First-principles data

KScSe2 [R-3m, No. 166] was studied in r2SCAN+rVV10, where its theoretical smallest direct gap equals 2.35 eV.
Within DFT-HSE06, NaPbF3 [R3c, No. 161] is found to have a theoretical smallest direct gap of 5.78 eV.
Cs4W3Mo3O20 [C2] was studied in DFT-r2SCAN, where its theoretical smallest direct gap equals 3.91 eV.
Within DFT-HSE06, BaSnS2 [Pmn21, No. 31] is found to have a theoretical smallest direct gap of 1.38 eV and a theoretical band gap including spin-orbit coupling of 1.35 eV. When BaSnS2 (monoclinic, P21/c) is measured, the band gap is 2.4 eV.
Cs2PbGeBr6 [Fm-3m, No. 225] was studied in r2SCAN+rVV10, where its theoretical smallest direct gap equals 1.21 eV.
Na3Cu3P2 [R-3m, No. 166] was studied in DFT-PBEsol, where its theoretical smallest direct gap equals 0.56 eV.
In3P4H3 [P63mc, No. 186] was studied in DFT-HSE06, where its theoretical smallest direct gap equals 1.95 eV and its crystal density equals 3.70 g/cm3.
CdS [P63/mmc, No. 194] was studied in HSE06+D3, where its theoretical smallest direct gap equals 2.38 eV, its crystal density equals 5.15 g/cm3 and its energy above the convex hull of competing phases equals 78 meV/atom. In experiments on CdS (hexagonal, P63mc), the band gap is 2.42 eV and the density is 4.824 g/cm³ (single crystal, 298 K).
Within DFT-r2SCAN, KMg4As3 [P4/mmm, No. 123] is found to have a theoretical smallest direct gap of 1.69 eV.
RbIBr2 [C2/m] was studied in DFT-HSE06, where its theoretical smallest direct gap equals 2.84 eV and its theoretical band gap including spin-orbit coupling equals 2.60 eV.
Within DFT-HSE06, TlCrSnS4 [Pm] is found to have a theoretical smallest direct gap of 2.07 eV.
CuSi2P3 [Cmc21] was studied in DFT-HSE06, where its theoretical smallest direct gap equals 1.64 eV.
γ-PdCl2 was studied in DFT-HSE06, where its theoretical smallest direct gap equals 2.46 eV.
Within DFT-HSE06, fergusonite YNbO4 [C2/c, No. 15] is found to have a theoretical smallest direct gap of 5.44 eV, a crystal density of 5.56 g/cm3 and an energy above the convex hull of competing phases of -99 meV/atom. Experiment gives it an optical gap of 4.3 eV (luminescence excitation spectrum) and a density of 5.52 g/cm³.
Ba2ZrTiO6 [P4mm, No. 99] was studied in DFT-HSE06, where its theoretical smallest direct gap equals 3.98 eV.
ordered MnI1.5Br0.5 [P3m1, No. 156] was studied in DFT-HSE06, where its theoretical smallest direct gap equals 3.45 eV.